With PET-OMAD-S (machine-learned potential), we obtain for BGa2In2Sb5 (#160) a bulk modulus of 49 GPa.

Calculations on IrTa4 (#87) with SevenNet-0 (machine-learned potential) yield a bulk modulus of 216 GPa.

Calculations on CdCeZn (#189) with MACE-MPA-0 (machine-learned potential) yield a bulk modulus of 49 GPa.

Calculations on GaGeLiSe4 (#82) with MACE-MPA-0 (machine-learned potential) yield a bulk modulus of 25 GPa.

With MACE-MPA-0 (machine-learned potential), we obtain for CuOSc3 (#127) a bulk modulus of 99 GPa.

Calculations on CoHfMnSn (#216) (lattice fixed to that of TiMnCoSn) with PBEsol yield a bulk modulus of 269 GPa.

With GFN1-xTB (tight binding), we obtain for AgCuAuI2Br2 (Aem2) (remark: doubtful: it relaxed to a cell whose proportions differ from the given one's by over 8%) a bulk modulus of 17 GPa.

With PET-OMat-S (machine-learned potential), we obtain for CoFe3Ni7Pt (#25) a bulk modulus of 121 GPa.